- GaAlBP3 (P3m1), +0.75% biaxial strain in the (0001) plane: r2SCAN meta-GGA cell volume per atom 17.7 Å3/atom
- AgCoIn2Bi2 (F222): PET-OMat-S (machine-learned potential) cell volume per atom 23.0 Å3/atom